Computed values

DFT-HSE06 predicts that CrTi2HfC2N2 (Cm) (2/2 SL) has a largest on-site spin moment of 2.615 μB. DFT-PBEsol predicts that Sc3InSe6 (R3) has an electron effective mass of 0.71 m_e. HSE12 predicts that ScAgCuGa (F-43m) has a calculated band gap of 0.00 eV. rSCAN predicts that LaYAl2O6 (P4/mmm) (1 + 1 superlattice) has an electron effective mass of 0.52 m_e. MACE-MPA-0 (machine-learned potential) predicts that YbPdPtPb (P4/mmm) (1/1 SL) has an incompressibility of 70 GPa. DFT (LDA) gives ordered Ba0.5Ca0.5Pt2BiSb (Pm) (1/1 SL) a mean density of states in a window of roughly ±0.4 eV centred on EF of 0.500 states/eV per atom. OFR2 predicts that Rh3Sn (Pm-3m) has a mean density of states in a window of roughly ±0.4 eV centred on EF of 1.098 states/eV per atom. PBEsol+DMFT gives ordered Mo1.5W1.5Ge (R-3) (2/2 SL) a largest screened d-shell local moment in the paramagnetic phase of 0.000 μB, a highest instantaneous on-site magnetic moment of the d electrons of 1.738 μB and a quasiparticle mass enhancement factor m*/mb of 1.054. optB86b-vdW gives MoN2 (P-6m2) a volume of 9.5 Å³/atom. DFT-PBEsol gives Rh6CoNi (Pmma) (2 + 2 superlattice) a spin polarisation near the Fermi level of 1.13 %. PBEsol+DMFT predicts that L12 TiAl3 (Pm-3m) has a calculated band gap of 0.00 eV. As measured, TiAl3 (phase not stated) has a band gap of 0 eV (metallic, no gap). HSE06+BSE gives rhombohedral BaTiO3 (R3m) a binding energy of the lowest zero-momentum exciton of 0.549 eV, an E_opt (first bright exciton) of 3.950 eV and a n(589 nm) with excitonic effects of 2.421. In experiments on BaTiO3 (P4mm), the refractive index is 2.39 (single crystal, wavelength not explicitly stated). HSE06+D3(BJ) predicts that LiTlBr2Cl2 (P21/m) (2 + 2 superlattice) has a volume of 25.0 Å³/atom. r2SCAN+rVV10 predicts that Ni2Ga2Al (P-3m1) has a mean density of states in a window of roughly ±0.4 eV centred on EF of 0.258 states/eV per atom. DFT-r2SCAN gives ordered Rb0.5K0.5BaP (P-4m2) (1/1 SL) a ΔEf of -0.84 eV atom⁻¹. MACE-MPA-0 (machine-learned potential) gives TmPtSb (F-43m) a ΔEf of -1.23 eV atom⁻¹.